We ran DFT-HSE06 on WAlLiSiN4 (space group R3m) and found that its computed VBM–CBM gap is 1.52 eV.